Crystal & Case & Functional & Remark & Quadrupole coupling C_Q of ¹⁷O [MHz] \\
\hline
indium zinc oxide (amorphous, 1 In per 1 Zn) & O atom (bonded to 3 In and 1 Zn at 1.94 to 2.24 Å), quenched sample no. 6, free of defects & HSE06 on r2SCAN geometries & such values missed their lab check; a learned potential made the glass & 2.64 \\